NbMo2SSe5 (#8), ultrathin sheet, 2-layer; r2SCAN+D3(BJ) (remark: doubtful); vacuum work function: 5.65 eV
AuIn (P63/mmc), (10-10) surface, 3.7 Å film; r2SCAN+SOC; vacuum work function: 4.12 eV
LaSc2Al3 (P4/mmm), (110) surface, 4.9 Å film; DFT-PBEsol; vacuum work function: 3.16 eV
CaAu2AgAl2(11-20) (#164), 8.9 Å thin film; rMS-RPBEl; vacuum work function: 4.01 eV
UCuSb2(1 0 0) (#129), 4.3 Å thin film; rMS-RPBEl; vacuum work function: 4.37 eV
Ti4CoSn(1 0 1) (#124), 8.0 Å thin film; mTASK; vacuum work function: 3.33 eV
AgCu3 (Imma), (001) surface, 22.1 Å film; mBEEF; vacuum work function: 4.34 eV
CrRh2(0001) (#194), 12.7 Å thin film; SCAN+rVV10; vacuum work function: 4.62 eV